crystal  case  theory  result
third intermediate in the aqueous cleavage of the Zr-O bond of Zr(OH)3-OSi(OH)3 (a cluster model of a silicate of Zr) by H2O2 (keeping its O-O bond)  3 further explicit waters, etchant at 1 mol/L, a path on which the metal first binds the new group; at this point: with the bond whole and a new group other than water on the metal  B3LYP-D4/C-PCM  r(Zr–O_leaving) 2.578 Å
gaseous Zr(OtBu)4  name: tetrakis(tert-butoxo)zirconium  ωB97X-D3(BJ)  Zr–O distance (center to ligand) 1.930 Å; min ∠O-Zr-O 109 degrees; θ$_{max}$(O–Zr–O) 110 degrees
gaseous Zr(OMe)2⁻  doublet, anion of: dimethoxozirconium  ωB97X-D3(BJ)  Zr–O distance (center to ligand) 1.979 Å; O–Zr–O interatomic angle 178 degrees
the second transition state in the aqueous cleavage of the Zr-O bond of Zr(OH)3-OZr(OH)3 (a cluster model of ZrO2) by NH3  3 further explicit waters, etchant at 1 mol/L, a path on which the metal first binds the new group; at this point: Zr-O breaks  B3LYP-D4/C-PCM  r(Zr–O_leaving) 3.139 Å; imaginary frequency magnitude 95 cm^-1
gaseous Zr(OtBu)3⁻  singlet, anion of: tris(tert-butoxo)zirconium  ωB97X-D3(BJ)  Zr–O distance (center to ligand) 1.962 Å; min ∠O-Zr-O 119 degrees; θ$_{max}$(O–Zr–O) 120 degrees
first intermediate in the aqueous cleavage of the Zr-O bond of Zr(OH)3-OZr(OH)3 (a cluster model of ZrO2) by HF2⁻ with NH4⁺  3 further explicit waters, etchant at 1 mol/L, its parts already together, a path on which the metal first binds the new group; at this point: with the bond whole and a new group other than water on the metal  B3LYP-D4/C-PCM  r(Zr–O_leaving) 1.995 Å; interatomic distance between Zr and F in the new bond 2.049 Å; entering group–reaction centre–leaving group bond angle 93 degrees
gaseous ZrOI⁺  singlet, cation of: iodooxozirconium  ωB97X-D3(BJ)  Zr–O distance 1.683 Å; Zr–I distance 2.604 Å; iodine–zirconium–oxygen angle 108 degrees
first saddle point along the Zr–O bond-breaking path for ZrF$_{3}$-OZr(OH)$_{3}$ (ZrO$_{2}$ cluster model) + F⁻ in water  3 further explicit waters, etchant at 1 mol/L, a path on which the metal first binds the new group; at this point: Zr-F forms  B3LYP-D4/C-PCM  r(Zr–O_leaving) 2.128 Å; imaginary frequency magnitude 78 cm^-1; d(Zr–F) of the forming bond 3.448 Å; ∠(forming bond, bond to LG) 74 degrees